Computed values

With MACE-MPA-0+D3(BJ) (machine-learned potential), we obtain for ordered In0.125Ga0.125Al0.75As (#1) an energy of mixing ΔE_mix (reference states: GaAl3As4 and InAl3As4, both in space group Cc) of 2.370 meV atom⁻¹.